First-principles data

According to r2SCAN on HSE06 geometries, Ru_{In} in bixbyite indium(III) oxide (Ia-3) (charge +2, spin 3/2, on the In site with 6 O at a mean 2.18 Å, about S6 symmetry, nucleus: Ru with 6 O at 1.96 to 1.97 Å, part of the defect and with the most spin) (remark: not checked against measurements) has a C_Q(¹⁰¹Ru) of 47.2 MHz.
At the HSE06 level, Ru_{i} in diamond cubic silicon (Fd-3m) (charge +1, spin 1/2, about D2d symmetry, nucleus: Ru with 10 Si at 2.44 to 2.77 Å, part of the defect and with the most spin) (remark: not checked against measurements) shows a C_Q(¹⁰¹Ru) of -81.7 MHz and a nuclear quadrupole coupling asymmetry η of 0.00.